Simulation summary

We ran QSGW with the vertex on LiBeP (space group P4/nmm) and found that its quasiparticle band gap from QSGW including vertex corrections is 2.19 eV and its minimum direct band gap from QSGW with vertex corrections is 2.62 eV.
We ran QSGW with the vertex on FO₅Ti₂Y (space group Cm, No. 8) and found that its quasiparticle band gap from QSGW including vertex corrections is 5.94 eV and its minimum direct band gap from QSGW with vertex corrections is 6.15 eV.
We ran QSGW with the vertex on γ-palladium dichloride and found that its quasiparticle band gap from QSGW including vertex corrections is 2.56 eV and its minimum direct band gap from QSGW with vertex corrections is 2.93 eV.
We ran QSGW with the vertex on Mo₃S₄Se₂ (space group Cmcm, No. 63) and found that its quasiparticle band gap from QSGW including vertex corrections is 1.39 eV and its minimum direct band gap from QSGW with vertex corrections is 1.49 eV.